rearranged form of amorphous HfO2 with F, then modified (added HF: 5.0 per nm²), recoil ejection of H from the surface, kick along the outward normal to the H atom, which has 1 H-F bond to the surface and lies 2.36 Å below the highest atom, 1.19 nm² cell at 0 K, one trajectory after a recoil of 6.498 eV
functional: r2SCAN molecular dynamics
remark: a learned potential made the glass
kinetic energy of the H along the normal (at 1.56 fs): 5.65 eV
kinetic energy of the H along the normal (at 3.36 fs): 3.36 eV
kinetic energy of the H along the normal (at 5.95 fs): 1.17 eV
kinetic energy of the H along the normal (at 10.57 fs): 0.36 eV
kinetic energy of the H along the normal (at 17.32 fs): 0.21 eV
kinetic energy of the H along the normal (at 26.3 fs): 0.16 eV

AlN(10-10), with one OH on each top Al and one H on each top N, recoil ejection of H from the surface, kick along the outward normal to the H atom, which has 1 H-O bond to the surface and is outermost, 0.93 nm² cell at 0 K, one trajectory after a recoil of 6.419 eV
functional: r2SCAN molecular dynamics
kinetic energy of the H along the normal (at 1.61 fs): 4.59 eV
kinetic energy of the H along the normal (at 3.69 fs): 1.84 eV
kinetic energy of the H along the normal (at 7.36 fs): 0.44 eV
kinetic energy of the H along the normal (at 15.4 fs): 0.19 eV
kinetic energy of the H along the normal (at 23.04 fs): 0.18 eV
kinetic energy of the H along the normal (at 32.24 fs): 0.17 eV

initially bare Si(100), with buckled dimers (p(2×2)), then modified (added H: 13.5 per nm²), recoil ejection of H from the surface, kick along the outward normal to the H atom, which has 1 H-Si bond to the surface and is outermost, 1.18 nm² cell at 0 K, one trajectory after a recoil of 4.337 eV
functional: r2SCAN molecular dynamics
kinetic energy of the H along the normal (at 1.93 fs): 3.54 eV
kinetic energy of the H along the normal (at 4.19 fs): 2.11 eV
kinetic energy of the H along the normal (at 7.17 fs): 0.99 eV
kinetic energy of the H along the normal (at 11.07 fs): 0.52 eV
kinetic energy of the H along the normal (at 17.61 fs): 0.26 eV